DFT results

- TeO2 (Fdd2): r²SCAN wavenumber ν̃ of the most intense IR line 270 cm⁻¹, infrared intensity IIR of the strongest IR-active phonon 1300 km/mol, IR intensity summed over all modes 3139 km/mol, highest infrared-active longitudinal optical mode frequency 749 cm⁻¹
- CrMnO6Y2 (P21/c): r2SCAN+U and HSE06 wavenumber ν̃ of the most intense IR line 385 cm⁻¹, infrared intensity IIR of the strongest IR-active phonon 1419 km/mol, IR intensity summed over all modes 9076 km/mol, highest infrared-active longitudinal optical mode frequency 738 cm⁻¹
- GePtSe (Pca21): r²SCAN wavenumber ν̃ of the most intense IR line 260 cm⁻¹, infrared intensity IIR of the strongest IR-active phonon 160 km/mol, IR intensity summed over all modes 690 km/mol, highest infrared-active longitudinal optical mode frequency 276 cm⁻¹
- EuO6RhSr3 (R-3c): r2SCAN and HSE06 wavenumber ν̃ of the most intense IR line 461 cm⁻¹, infrared intensity IIR of the strongest IR-active phonon 1441 km/mol, IR intensity summed over all modes 6442 km/mol, highest infrared-active longitudinal optical mode frequency 593 cm⁻¹
- marcasite-type P2Ru: r²SCAN wavenumber ν̃ of the most intense IR line 271 cm⁻¹, infrared intensity IIR of the strongest IR-active phonon 1128 km/mol, IR intensity summed over all modes 2657 km/mol, highest infrared-active longitudinal optical mode frequency 426 cm⁻¹
- Ba2NdRuO6 (C2/m): r2SCAN and HSE06 wavenumber ν̃ of the most intense IR line 512 cm⁻¹, infrared intensity IIR of the strongest IR-active phonon 2615 km/mol, IR intensity summed over all modes 13574 km/mol, highest infrared-active longitudinal optical mode frequency 710 cm⁻¹
- Ba4O12Ta2W (R3m): r²SCAN wavenumber ν̃ of the most intense IR line 125 cm⁻¹, infrared intensity IIR of the strongest IR-active phonon 4377 km/mol, IR intensity summed over all modes 21788 km/mol, highest infrared-active longitudinal optical mode frequency 885 cm⁻¹
- As3PSr6 (P21/c): r2SCAN+rVV10 and r2SCAN wavenumber ν̃ of the most intense IR line 213 cm⁻¹, infrared intensity IIR of the strongest IR-active phonon 323 km/mol, IR intensity summed over all modes 2905 km/mol, highest infrared-active longitudinal optical mode frequency 282 cm⁻¹
- Ba2BiIrO6 (P-1): PBEsol+U wavenumber ν̃ of the most intense IR line 419 cm⁻¹, infrared intensity IIR of the strongest IR-active phonon 4568 km/mol, IR intensity summed over all modes 18964 km/mol, highest infrared-active longitudinal optical mode frequency 587 cm⁻¹
- GeSe2 (Ibam): r2SCAN+rVV10 and r2SCAN wavenumber ν̃ of the most intense IR line 243 cm⁻¹, infrared intensity IIR of the strongest IR-active phonon 397 km/mol, IR intensity summed over all modes 495 km/mol, highest infrared-active longitudinal optical mode frequency 315 cm⁻¹
- R-Nb2O5 (C2/m): r²SCAN wavenumber ν̃ of the most intense IR line 706 cm⁻¹, infrared intensity IIR of the strongest IR-active phonon 3949 km/mol, IR intensity summed over all modes 13858 km/mol, highest infrared-active longitudinal optical mode frequency 988 cm⁻¹
- C3H4KN7O (P21): r2SCAN+rVV10 and r2SCAN wavenumber ν̃ of the most intense IR line 2796 cm⁻¹, infrared intensity IIR of the strongest IR-active phonon 5371 km/mol, IR intensity summed over all modes 10883 km/mol, highest infrared-active longitudinal optical mode frequency 3509 cm⁻¹
- Al2O6W (P-31m): r²SCAN wavenumber ν̃ of the most intense IR line 397 cm⁻¹, infrared intensity IIR of the strongest IR-active phonon 2993 km/mol, IR intensity summed over all modes 13174 km/mol, highest infrared-active longitudinal optical mode frequency 859 cm⁻¹
- GaS (R-3m): r2SCAN+rVV10 and r2SCAN wavenumber ν̃ of the most intense IR line 293 cm⁻¹, infrared intensity IIR of the strongest IR-active phonon 470 km/mol, IR intensity summed over all modes 512 km/mol, highest infrared-active longitudinal optical mode frequency 360 cm⁻¹
- CdMgS2 (P-4m2): r²SCAN wavenumber ν̃ of the most intense IR line 241 cm⁻¹, infrared intensity IIR of the strongest IR-active phonon 367 km/mol, IR intensity summed over all modes 1330 km/mol, highest infrared-active longitudinal optical mode frequency 404 cm⁻¹
- O12Sr4TiZr3 (P-1): r²SCAN wavenumber ν̃ of the most intense IR line 174 cm⁻¹, infrared intensity IIR of the strongest IR-active phonon 3812 km/mol, IR intensity summed over all modes 29046 km/mol, highest infrared-active longitudinal optical mode frequency 732 cm⁻¹
- Cu3FS3Te (R3m): r²SCAN wavenumber ν̃ of the most intense IR line 205 cm⁻¹, infrared intensity IIR of the strongest IR-active phonon 784 km/mol, IR intensity summed over all modes 1364 km/mol, highest infrared-active longitudinal optical mode frequency 359 cm⁻¹
- HoMnO3 (Pnma): r2SCAN+U and HSE06 wavenumber ν̃ of the most intense IR line 374 cm⁻¹, infrared intensity IIR of the strongest IR-active phonon 654 km/mol, IR intensity summed over all modes 4092 km/mol, highest infrared-active longitudinal optical mode frequency 705 cm⁻¹
- I2O2Pb3 (Pnma): r2SCAN+rVV10 and r2SCAN wavenumber ν̃ of the most intense IR line 352 cm⁻¹, infrared intensity IIR of the strongest IR-active phonon 1236 km/mol, IR intensity summed over all modes 4013 km/mol, highest infrared-active longitudinal optical mode frequency 481 cm⁻¹
- Sr2La2MgTi3O12 (P1): r²SCAN wavenumber ν̃ of the most intense IR line 103 cm⁻¹, infrared intensity IIR of the strongest IR-active phonon 2871 km/mol, IR intensity summed over all modes 29213 km/mol, highest infrared-active longitudinal optical mode frequency 784 cm⁻¹
- Cu2S4TaTl (Ama2): r²SCAN wavenumber ν̃ of the most intense IR line 416 cm⁻¹, infrared intensity IIR of the strongest IR-active phonon 228 km/mol, IR intensity summed over all modes 996 km/mol, highest infrared-active longitudinal optical mode frequency 436 cm⁻¹
- Mn2SnF8 (C2/m): r2SCAN+U and HSE06 wavenumber ν̃ of the most intense IR line 522 cm⁻¹, infrared intensity IIR of the strongest IR-active phonon 476 km/mol, IR intensity summed over all modes 2705 km/mol, highest infrared-active longitudinal optical mode frequency 660 cm⁻¹
- perovskite BiInO3 (Pna21): r²SCAN wavenumber ν̃ of the most intense IR line 208 cm⁻¹, infrared intensity IIR of the strongest IR-active phonon 716 km/mol, IR intensity summed over all modes 4708 km/mol, highest infrared-active longitudinal optical mode frequency 595 cm⁻¹
- C7H7ClCoN2O4 (C2/c): r2SCAN+rVV10 and HSE06 wavenumber ν̃ of the most intense IR line 1629 cm⁻¹, infrared intensity IIR of the strongest IR-active phonon 2658 km/mol, IR intensity summed over all modes 6285 km/mol, highest infrared-active longitudinal optical mode frequency 3273 cm⁻¹